Within HSE06 ΔSCF on r2SCAN+rVV10 geometries, a Cl atom (bonded to Si, and to Hf of the surface) of intact adsorbed SiCl2 on hydroxylated monoclinic HfO2(-111), with 2.3 terminal OH and 2.3 bridging OH per nm² (coverage 0.76 per nm²) (remark: not checked against measurements; at best metastable, as a reacted form is lower) is found to have a Cl 2p3/2 BE shift (reference: Cl attached to Si in SiCl2 vapor) of -2.54 eV.